When a P-on-Si antisite in SrSi7P10 (P1) (crystallographic site 1a located at 0.67, 0.38, 0.17) is calculated with HSE06 (remark: further charges may be stable), the transition level above valence band (+1/-1) is 1.18 eV and the transition level below conduction band (+1/-1) is 0.19 eV. When Sn vacancy in Sr2Sn (Pnma) is calculated with DD-RSH-CAM (remark: further charges may be stable), the transition level above valence band (+2/+1) is 0.38 eV and the transition level below conduction band (+2/+1) is 0.17 eV. When Zn on Ga's site next to a vacancy of In in InGaZnO4 (P2/m) (an ordered alloy) is calculated with PBE0 (remark: Zn_Ga–v_In(-4) can rearrange into a lower defect; Zn_Ga–v_In(-4) may not be converged; Zn_Ga–v_In can rearrange into a lower defect), the transition level above valence band (-3/-4) is 2.34 eV. We ran DD-RSH-CAM on a Mo-site vacancy in Bi3InMo2O12 (C2/c) (remark: further charges may be stable) and found that its transition level above valence band (+1/-2) is 2.06 eV, its transition level below conduction band (+1/-2) is 2.66 eV, its transition level above valence band (-2/-6) is 3.19 eV and its transition level below conduction band (-2/-6) is 1.52 eV. We ran r2SCAN with HSE06 band edges on O vacancy in Sr2Ta2O7 (Cmcm) (site 8f at 0 0.21 0.01) (remark: further charges may be stable; The perfect crystal gains by a distortion that a defect or a carrier set off in another calculation, so it is probably unstable at 0 K, and these numbers are for the undistorted form) and found that its transition level above valence band (+2/+1) is 3.82 eV and its transition level below conduction band (+2/+1) is 0.61 eV. We ran r2SCAN with HSE06 band edges on N replacing O in ordered PbZr0.25Ti0.75O3 (I4mm) (Wyckoff 8d, x = 0.25, y = 0, z = 0.82) and found that its transition level above valence band (+1/0) is 0.64 eV, its transition level below conduction band (+1/0) is 2.69 eV, its transition level above valence band (0/-1) is 0.72 eV and its transition level below conduction band (0/-1) is 2.60 eV. When an O-site vacancy in strontium metasilicate (P-1) (2i position, fractional coordinates 0.43, 0.37, 0.4) is calculated with r2SCAN with HSE06 band edges (remark: further charges may be stable), the transition level above valence band (+2/0) is 2.98 eV and the transition level below conduction band (+2/0) is 3.21 eV. We ran HSE06 on Cr on Sr's site in Sr4Se3S (P4/mmm) (site 2h at 0.5 0.5 0.25) and found that its transition level above valence band (+1/0) is 1.06 eV, its transition level below conduction band (+1/0) is 2.04 eV, its transition level above valence band (0/-1) is 2.46 eV and its transition level below conduction band (0/-1) is 0.64 eV. We ran HSE06 on Yb replacing Mg in orthorhombic magnesium silicon nitride and found that its transition level above valence band (+1/0) is 3.04 eV and its transition level below conduction band (+1/0) is 2.49 eV. We ran DD-RSH-CAM on P on Si's site in clinoenstatite (MgSiO3) (P21/c) (site 4e at 0.05 0.16 0.82) and found that its transition level above valence band (+1/-1) is 6.89 eV and its transition level below conduction band (+1/-1) is 2.42 eV. We ran r2SCAN+rVV10 with HSE06 band edges on Li replacing Mg in ordered Mg0.25Hg0.25Cd0.5Se (I-42m) and found that its transition level above valence band (+1/-1) is 0.33 eV and its transition level below conduction band (+1/-1) is 1.28 eV. When a N-site vacancy neighboring Mg replacing B in h-boron nitride (P63/mmc) is calculated with HSE06 (remark: at or just beyond a band edge in HSE06), the transition level above valence band (+2/+1) is -0.06 eV and the transition level below conduction band (+2/+1) is 5.61 eV. We ran r2SCAN with HSE06 band edges on C replacing O in CaTe2O5 (P21/c) (site multiplicity 4, Wyckoff letter e, coordinates 0.48 0.61 0.09) (remark: further charges may be stable) and found that its transition level above valence band (+4/+2) is 1.75 eV, its transition level below conduction band (+4/+2) is 2.96 eV, its transition level above valence band (+2/+1) is 2.23 eV, its transition level below conduction band (+2/+1) is 2.48 eV, its transition level above valence band (+1/0) is 2.66 eV and its transition level below conduction band (+1/0) is 2.06 eV. When Cl replacing S in SrCuSF (P4/nmm) is calculated with r2SCAN with HSE06 band edges, the transition level above valence band (+1/-1) is 2.23 eV and the transition level below conduction band (+1/-1) is 0.64 eV. When C on O's site next to In on Hf's site in monoclinic HfO2 (P21/c) is calculated with r²SCAN (remark: the host may rearrange around C_O–In_Hf(+2)), the transition level above valence band (+3/+2) is 1.83 eV and the transition level above valence band (+2/0) is 2.31 eV. We ran HSE06 on Sn replacing Sb in SbAsO4 (P21/m) and found that its transition level above valence band (+1/0) is 1.46 eV, its transition level below conduction band (+1/0) is 3.24 eV, its transition level above valence band (0/-1) is 1.93 eV and its transition level below conduction band (0/-1) is 2.78 eV. When an Er-site vacancy in erbium digermanate (P41212) is calculated with r2SCAN with HSE06 band edges (remark: 4f levels left out), the transition level above valence band (-2/-3) is 2.89 eV and the transition level below conduction band (-2/-3) is 2.88 eV. We ran r2SCAN with HSE06 band edges on Li on Mg's site in Mg3BN3 (P63/mmc) (site 4f at 1/3 2/3 0.12) (remark: further charges may be stable) and found that its transition level above valence band (0/-1) is 1.14 eV and its transition level below conduction band (0/-1) is 1.39 eV. We ran DD-RSH-CAM on Li replacing Zn in ordered Cd0.75Zn0.25O (Pmn21) and found that its transition level above valence band (+1/-1) is 0.93 eV and its transition level below conduction band (+1/-1) is 0.98 eV. We ran r2SCAN with HSE06 band edges on Zr replacing Bi in AgBiF4 (P4/mmm) and found that its transition level above valence band (+1/0) is 3.80 eV and its transition level below conduction band (+1/0) is 0.01 eV. We ran HSE06 on the Ca self-interstitial in SrCaSi (Pnma) and found that its transition level above valence band (+2/+1) is 0.83 eV, its transition level below conduction band (+2/+1) is 0.03 eV, its transition level above valence band (+1/0) is 0.86 eV and its transition level below conduction band (+1/0) is 0.00 eV. We ran HSE06 on the Si self-interstitial in Al4SiO8 (C2/m) and found that its transition level above valence band (-1/-2) is 6.45 eV and its transition level below conduction band (-1/-2) is 0.18 eV. When interstitial H in In2SnO5 (Cmcm) is calculated with HSE06, the transition level above valence band (+1/0) is 2.89 eV and the transition level below conduction band (+1/0) is 0.03 eV. In the lab, SiC (4H, P63mc) shows a defect level above the valence band of 267 meV (for Ga, acceptor, cubic site, photoluminescence) and a defect level above the valence band of 267 meV, or 0.267 eV (for Ga, acceptor, photoluminescence). When Ga replacing Si in 4H-carborundum is calculated with HSE06, the transition level above valence band (0/-1) is 0.23 eV and the transition level below conduction band (0/-1) is 2.91 eV.